Simulation summary

Compound  Symmetry  System  Theory  Remark  Total magnetic moment per cell [μ_B]  Largest on-site spin moment [μ_B]
GeSi11  Cm  neutral Si-site vacancy (site 11 of 11), 36-atom cell  LDA  doubtful  0.493  0.266
ordered Ga0.5Al0.5N  Cm  Zn atom occupying an Al lattice site (site 1 of 3), 1 in 9  PBEsol  doubtful  0.180  0.028
ordered ThSi0.5Ge0.5O4  I-4m2  In atom occupying a Ge lattice site, 1 in 4  PBEsol  doubtful: the moment doesn't fit the electron count, so bands are partly filled on this k-mesh  0.532  0.024
ordered Hf0.25Ti0.75O2  P2/m  N atom occupying an O lattice site (site 1 of 4), 12.5% N  revPBE  -  1  0.359
AlBN2  Cm  Zn atom occupying a B lattice site (site 3 of 3), 16.7% Zn  PBE+D3(BJ)  doubtful  0.479  0.086
w-BN  -  neutral N-site vacancy, under +1.5% of biaxial strain in the (0001) plane, 36-atom cell  PBEsol  -  0.999  0.118
NbSeSBr2  C2/m  P atom occupying a S lattice site, 1 in 6  PBE+D3(BJ)  -  0.999  0.313
SiSSe  P3m1  Sb substituting for Si, 1 in 9  HSEsol  doubtful  0.000  0.000
rutile MnF2  P42/mnm  neutral F-site vacancy, 24-atom cell  MS2  -  1  4.635
Ga6P5As  Pmm2  neutral P-site vacancy (site 1 of 3), 24-atom cell  PBEsol+D3  doubtful  0.387  0.085
ordered Cd0.5Zn0.5S0.75Se0.25  P3m1  neutral Cd-site vacancy (site 1 of 2), 32-atom cell  r2SCAN  doubtful: the moment doesn't fit the electron count, so bands are partly filled on this k-mesh  1.556  0.233
MoS2  -  Fe substituting for Mo in a sheet, 8.33% Fe  PW91  -  2  1.152
Ga5AlAs6  R3  neutral antisite Al on the As sublattice (site 3 of 4), 48-atom cell  r2SCAN  doubtful: the moment doesn't fit the electron count, so bands are partly filled on this k-mesh  1.499  0.130
β-Si3N4  -  Ge atom occupying a N lattice site (site 2 of 2), 1 in 16  PBE  doubtful  0.374  0.065
SnSSe  P-3m1  Ta atom occupying a Sn lattice site, under -0.8% of biaxial strain in the (0001) plane (on the ordered crystal's own axes), 12.5% Ta  PBE+D3(BJ)-ATM  doubtful  0.435  0.086
ScBiAl2O6  R3  Ge atom occupying a Bi lattice site, 1 in 4  PBE  -  0.999  0.287